Pt2Ru3 [I4/mmm], under -0.8% of biaxial strain in the (001) plane | DFT-PBEsol | N(E) within ~0.4 eV of EF: 1.083 states/eV per atom
Be2YTaSi2 [P-3m1], (11-20) surface, 5.6 Å film | DFT-PBEsol | ⟨dNN⟩: 2.390 angstrom | film thickness (nucleus to nucleus): 4.040 angstrom | minimum nearest-neighbour distance: 2.232 angstrom
ThCu2Si2 [I4/mmm] | WC | N(E) within ~0.2 eV of EF: 0.302 states/eV per atom
KNaGeAs2 [C2] | DFT-PBE | lattice parameter a: 9.502 angstrom | b lattice parameter: 12.93 angstrom | c-axis lattice parameter: 6.651 angstrom | theoretical density: 3.229 g/cm3 | ⟨dNN⟩: 2.794 angstrom | mean interatomic distance between germanium and its 4 nearest neighbouring atoms: 2.488 angstrom
NbWS2Se2 [P-6m2], neutral S vacancy defect (Vac_S), 24-atom cell | GFN1-xTB (tight binding) | N(E) within ~0.4 eV of EF: 0.651 states/eV per atom
In2GaP3 [P3m1], Zn substitutional on In (Zn_In) (site 2 of 2), 1 in 8 | DFT-PBEsol | ΔE_sub: 0.45 eV
zinc telluride (ZnTe) [P63mc], (10-10) slab, 7.4 Å film | DFT-PBEsol | ionization potential: 5.18 eV; vs expt.: ZnTe (phase not stated): ionisation energy 5.76 eV (photothreshold)
tungsten trisulfide (WS3) [P4/ncc], two-dimensional structure, 3 layers | DFT (LDA) | calculated minimum direct band gap: 1.110 eV
LaTiAl4 [P6/mmm] | DFT-PBEsol | N(E) within ~0.2 eV of EF: 0.607 states/eV per atom
Co2Sb [P4/nmm], (100) surface, 5.6 Å film | DFT (LDA) | net magnetic moment μ: 0.74 μB per atom
ordered Si0.5Sn0.5 [R3m] | PW91 | N(E) within ~0.4 eV of EF: 0.120 states/eV per atom
ordered Ga0.75Al0.25P0.75As0.25 [R3m], neutral Ga vacancy defect (Vac_Ga) (site 3 of 3), 32-atom cell, from the pure elements | revPBE (remark: doubtful: it includes the strain energy of another functional's geometry) | formation energy: 4.04 eV